* gas-phase reaction [ZrCl4]2 → 2 ZrCl4: a collision-limit estimate on CCSD(T)//PBE0-D3(BJ) (remark: not checked against measurements) log10 of an upper bound on the high-pressure rate constant in s⁻¹ (200 °C) 12.7
* gas-phase reaction AlH2(CF3) → AlH(CF3) + H: a collision-limit estimate on r²SCAN-D4//PBE0-D3(BJ) (remark: not checked against measurements) log10 of an upper bound on the high-pressure rate constant in s⁻¹ (200 °C) -20.7, log10 of an upper bound on the high-pressure rate constant in s⁻¹ (300 °C) -14.2, log10 of an upper bound on the high-pressure rate constant in s⁻¹ (400 °C) -9.6